At the r2SCAN+rVV10 level, a short-circuited VN(001)/KNbO3(001)/VN(001) heterostructure with KNbO3 in the tetragonal P4mm phase (17 cation planes thick, ending in NbO2, rock-salt VN strained to fit the film, abrupt single-domain model) (remark: the same calculation in HSE06 missed its lab check; sensitive to the k-mesh; carriers spilled into the film in r2SCAN+rVV10, so barriers and fields reflect a pinned band edge, not the interface) shows a Schottky barrier for electrons Φ_Bn (P away from the contact) of -0.33 eV, an electron injection barrier at the electrode to which the polarization points of -0.36 eV, a hole barrier height for polarization directed away from the interface of 2.31 eV and an E_F − E_V at the interface that the polarisation points towards of 2.34 eV.
According to ωB97X-D3(BJ), gaseous PtMe(cod)⁺ (singlet, cation of: (1,5-cyclooctadiene)(methyl)platinum) has a smallest platinum–carbon internuclear separation (central atom to ligand) of 2.011 Å, a longest Pt(center)–C(ligand) distance of 2.331 Å and a C-Pt-cod angle of 141 degrees.
At the r2SCAN-D4/SMD//B3LYP-D4 with no outer waters level, the aqueous conversion of [CeF(OH)(H2O)5]⁺ (distorted capped trigonal prismatic, doublet) to [CeF(OH)(H2O)4]⁺ (octahedral, doublet) (balanced by liquid water) (remark: not checked against measurements; Ce's f orbital was held fixed, which can move it by several kJ/mol) shows a ΔG⦵ at 25 °C of -6.9 kJ/mol.
At the rev-vdW-DF2//r2SCAN+rVV10 level, Si2H6 adsorbed on clean Si(100)-p(2×2) with buckled dimers (1.18 nm² cell) (remark: this method missed its lab check on desorption) shows a molecular adsorption energy, E(surface + molecule) − E(surface) − E(molecule) of -0.60 eV.
At the rev-vdW-DF2//r2SCAN+rVV10 level, acetylacetone (enol) adsorbed on chlorinated rutile TiO2(110), with 2.6 terminal Cl and 2.6 bridging Cl per nm² (coverage 0.87 per nm², intact) (remark: not checked against measurements; depends on the slab's thickness) shows an adsorption energy, negative when adsorption is favourable of -1.26 eV.
According to r2SCAN+rVV10, the band of the rock of CH3 bonded to N (mixed with the rock of CH3 bonded to C; rock of CH2 bonded to C and N; the higher in wavenumber of 2 such; 5 modes per cell) at the reacting site after the step Hf(NEtMe)4 → Hf(NEtMe)3* + NEtMe* on bare α-quartz SiO2(0001), closed by siloxane bridges (1.4 nm² cell) (remark: such values missed their lab check in r2SCAN+rVV10; the product may have lower forms) has a harmonic wavenumber of the lowest mode in the band of 1184 cm^-1 and a highest harmonic normal-mode frequency within the band of 1242 cm^-1.
At the PBEsol on HSE06 geometries level, a defect pair of a F dopant on an O site and a F interstitial in bixbyite indium oxide (charge +1, spin 1/2, about C1 symmetry, nucleus: O with 4 In at 2.21 to 2.26 Å and 1 O at 2.46 Å, 2.46 Å from the atom with the most spin) shows a Fermi contact hyperfine coupling a_iso of ¹⁷O of -14.7 MHz, an anisotropic part b of the ¹⁷O hyperfine interaction (A∥ = a_iso + 2b) of -44.9 MHz, an e²qQ/h for ¹⁷O of -5.09 MHz and a net unpaired spin inside the atomic Voronoi polyhedron of 0.287 electrons.
At the r2SCAN+rVV10 level, the reaction [S]* + Si2Cl6 → Cl* + [S]Si(SiCl3)Cl2* at a full inhibitor layer of butanethiol (bound by BuSH → C4H9* + S* + ½ H2; 2.7 per nm²) on clean tungsten (110) surface (1.48 nm² cell) (remark: not checked against measurements; an unconfirmed saddle) shows a TS energy relative to separated reactants of 0.51 eV and an activation barrier from the adsorbed state of 1.17 eV.
According to r²SCAN, Cl migration by the vacancy mechanism in α-Al2O3 (R-3c) (path: the lowest for long-range travel within one plane, on O's site, paired with a vacancy of O, charge +1) (remark: a rival form or path lies close; a doubtful electronic state; not checked against measurements) has an E_m(ΔV/V_0 = -1.5%, hydrostatic strain) of 4.937 eV, an E_m(ΔV/V_0 = +1.5%, hydrostatic strain) of 4.701 eV, an activation energy for migration under -2% biaxial strain in the (001) plane of 5.160 eV, an activation energy for migration under +2% biaxial strain in the (001) plane of 4.421 eV, an activation energy for migration in the most favorable orientation, uniaxially stressed along [100] to -1% strain of 4.870 eV and an activation energy for migration in the most favorable orientation, uniaxially stressed along [100] to +1% strain of 4.706 eV.
According to HSE06 ΔSCF on r2SCAN+rVV10 geometries, a C atom (bonded to 2 O, and to O and Hf of the surface) of intact adsorbed CO2 on hydroxylated monoclinic HfO2(-111), with 2.3 terminal OH and 2.3 bridging OH per nm² (coverage 0.76 per nm²) (remark: its lab check passed, but had no case like this; at best metastable, as a reacted form is lower; less sure, as electrons probably drifted into a level that the hole pulls down) has a C 1s core ionization energy (relative to the vacuum level of the surface with no adsorbate, calibrated using one experimental peak) of 295.11 eV.
At the ωB97M(2)//PBE0-D3(BJ) level, the gas-phase reaction AsF3 + H2O → AsF2(OH) + HF (remark: not checked against measurements) shows a molar enthalpy of reaction, Δ_rH_m, at 298 K of 17.0 kJ/mol.
According to r²SCAN, a Zn atom (bonded to 4 O at 1.93 to 2.10 Å) in amorphous oxide with a metal composition of In:Ga:Zn = 1:2:1 (defect-free, quenched sample 3) (remark: such values missed their lab check; a learned potential made the glass) has a QCC C_Q for Zn-67 of 21.1 MHz and an asymmetry parameter of the nuclear quadrupole interaction of 0.61.
According to ωB97M-V//ωB97X-D3(BJ), Si(SiH3)(g) dissociating to Si(g) and SiH3(g) (remark: not checked against measurements) has a dissociation energy at 0 K of 2.54 eV.
According to rev-vdW-DF2//r2SCAN+rVV10, the reaction Hf* + 4 F* + CH3COOH(g) → Hf vacancy + HfF3(CH3COO)(g) + HF(g) at a top Hf atom (originally bonded to 6 F) on (100) surface of HfF4 (1.52 nm² cell) (remark: r2SCAN+rVV10 missed its lab check on which materials etch) has an overall ΔE per removed atom of 2.82 eV.
At the r²SCAN level, scandium-doped AlN, hexagonal BN-like polymorph with planarity enforced, 50% cation-site doping (stress-free, one quasi-random Al24Sc24N48 cell) shows a cell length a of 3.503 Å and a c-axis lattice constant of 4.351 Å.
According to LDA on r2SCAN+rVV10 geometries, a slab model of the cubic ZrO2 (111) surface (Fm-3m, free-standing, 5 cation layers) (at -1.5% biaxial strain, bare, held to its symmetry) (remark: not checked against measurements) has a bulk energy change from the unstrained monoclinic (P21/c) phase to the parent crystal at the slab's strain of 90.5 meV per cation.
At the rev-vdW-DF2 on r2SCAN+rVV10 geometries level, the reaction Si-O + H2O → Si-OH + H-O of one molecule with one Si-O bond in amorphous phase of HfSiO4 (mean over 3 typical bonds) (remark: the same calculation in r2SCAN+rVV10 missed its lab check on reaction energies; a learned potential made the glass; the search is unsure in glasses with a metal; at some sites the attacked bond doesn't fully break) shows an energy change on reaction, starting from the free gas and the gas-free glass (negative when favoured) of 0.26 eV.
At the HSE06 (partly with r2SCAN force constants) + T-matrix and Boltzmann transport level, a Fe dopant on a Si site in 4H-silicon carbide (4H polytype, hexagonal (h) Si site, charge +1, 1 unpaired electron, no free-carrier scattering, 1e20 defects/cm³) (remark: the same calculation in r2SCAN missed its lab check on dopants that give free carriers; the defect's scattering is probably a little low; leaves out scattering by the defect's spin or reorientation; from a small supercell, whose images affect the defect strongly) shows an in-plane (⊥ c) lattice thermal conductivity at 300 K of 240 W/mK and a κ_L ∥ c at 300 K of 215 W/mK.
At the rev-vdW-DF2 level, Al(Me-amd)(CH3)2 adsorbed on Ru(0001) (Me-amd: N,N'-dimethylacetamidinate) (remark: this method missed its lab check; a bond is so stretched that an adsorbate may be little more than its pieces; some starts fell apart, so it may be short-lived) shows a surface binding energy of the adsorbate, E_b (negative if bound) of -2.69 eV and an energy of formation from Al(s), CH4(g), NH3(g) and H2(g) of 1.90 eV.
At the r2SCAN+rVV10//rev-vdW-DF2 level, the bond-breaking step that turns adsorbed CCHN into adsorbed CHC plus nitrogen adatom on Al/Ni-terminated NiAl(110) (remark: not checked against measurements) shows a ΔE_rxn (species adsorbed separately) of -0.23 eV.
At the RPBE level, a single Mg adatom on the bare Ti termination of TiN(111) (remark: the same calculation in r2SCAN+rVV10 missed its lab check on metal adatoms; the program warned about an electronic state; the slab's magnetism may be an artefact) shows an E_ads (vs. isolated atom, negative = bound) of -1.641 eV.
According to HSE06-D3//r2SCAN+rVV10, BCl3 adsorbed on bare rutile SnO2(110) (coverage 0.78 per nm², reacted: split into BCl2 (on O and Sn) and Cl (on Sn), 1 B-Cl bond opened) (remark: not checked against measurements; depends on the slab's thickness; other products may be lower) has a reactive adsorption energy from the gas (negative if exothermic) of -3.30 eV.
At the r²SCAN level, Y on Al's site in alpha-AlF3 (R-3c) shows a r_min(Y–F), charge state q = +1 of 2.09 Å, an off-centre displacement of the Y atom at charge +1 of 0.08 Å, a r_min(Y–F), charge state q = 0 of 2.11 Å and an off-centre displacement of the Y atom at charge 0 of 0.00 Å.
According to RPBE//rev-vdW-DF2, the reaction C6H6* → cyclo[CCHCHCHCHCH]* + H* on Si-terminated TiSi(210) (axes b < c < a) (remark: not checked against measurements) has a ΔE_rxn (species adsorbed separately) of 0.58 eV.